With optB86b-vdW, we obtain for a PtS₂ monolayer on a polar α-In₂Se₃ monolayer (30°-twisted 2×2-on-√3×√3 heterostructure, misfit strain in the polar layer, its octahedral side in contact, its dipole directed away from PtS₂) (remark: not checked against measurements) a PtS₂ VBM with respect to the vacuum level below the polar layer of -5.138 eV.